Calculated properties

Formula; Symmetry; System; Method; Remark; net spin within the atom's Voronoi cell [electrons]
4H-SiC; P63mc; Mg on Si's site next to P on C's site, 4H polytype, charge +1, spin 1, on the quasi-cubic site of C and the quasi-cubic site of Si, about Cs symmetry, nucleus: P with 3 Si at 2.14 to 2.16 Å and 1 Mg at 2.36 Å, part of the defect, 3.19 Å from the atom with the most spin; DD-PBE0 on HSE06 geometries; -; 0.134
Si; -; Cr_{i}-Zn_{Si} complex, charge -1, spin 5/2, about C3v symmetry, nucleus: Si with 4 Si at 2.36 to 2.41 Å and 1 Cr at 2.77 Å, 2.77 Å from the atom with the most spin, mean of 3 alike; DD-PBE0 on HSE06 geometries; -; 0.061
monoclinic HfO2; No. 14; Ta_{Hf}-Lu_{Hf} complex, charge +1, spin 1/2, about C1 symmetry, nucleus: Lu with 7 O at 2.15 to 2.33 Å, part of the defect, 2.33 Å from the atom with the most spin; DD-PBE0 on HSE06 geometries; -; -0.003
ordered Hf0.5Zr0.5O2; No. 7; Ti_{Hf}-N_{O} complex, polar orthorhombic phase, Hf and Zr in alternate (001) planes, charge 0, spin 1/2, on the O site with 2 Hf and 1 Zr at a mean 2.11 Å, about C1 symmetry, nucleus: Hf with 6 O at 2.03 to 2.27 Å and 1 N at 2.26 Å, 2.26 Å from the atom with the most spin; PBEsol on HSE06 geometries; this charge is never the stable one; -0.005
monoclinic ZrO2; P21/c; Cl on O's site next to Nb on Zr's site, charge -1, spin 1/2, on the O site with 3 Zr at a mean 2.09 Å, about C1 symmetry, nucleus: Nb with 6 O at 2.12 to 2.34 Å and 1 Cl at 2.39 Å, part of the defect and with the most spin; r²SCAN on HSE06 geometries; -; 0.819